Simulation summary

| formula | symmetry | case | method | three times the bulk modulus (3B) [GPa] |
|---|---|---|---|---|
| trigonal O2 Si1 | P3121 | α-quartz polymorph, expanded under negative hydrostatic pressure | r2SCAN meta-GGA | 113 |